First-principles data

Ge-on-Ga substitution near the Si₃N₄/polar GaN interfaces, 3.2 Å into the GaN from interface 1, the Ga face, (0001), of GaN against Si3N4; DFT (r2SCAN) (remark: one site in one model; shallow levels aren't counted); lowest-energy charge state over the entire GaN bandgap 1 e